Computed values

formula; space group; theory; formation energy per atom [eV/atom]
Tl₄PbTe₃; I4/mcm, no. 140; DFT-PBE; -0.3
LaNBr; C2/m; r2SCAN+rVV10; -1.8
ReBr₂Cl₂; Fdd2, no. 43; r2SCAN+rVV10; -0.6
La2O2(CN2); Fmmm; DFT-r2SCAN; -2.3
MnAl2Te4; I-42m; r2SCAN+rVV10; -0.5
MgTi₂B₆; R-3m, no. 166; DFT-PBE; -0.7
CoFe2TcO6; R3; r2SCAN+U; -1.6
LiInSe₂; Pna2₁, no. 33; DFT-PBE; -0.9